Y5Ge3O [P63/mcm] by DFT (r2SCAN) → DOS within ~0.4 eV of E_F 0.381 states/eV per atom
TaHfSeS3 [Pm] by rev-vdW-DF2 → DOS within ~0.4 eV of E_F 0.371 states/eV per atom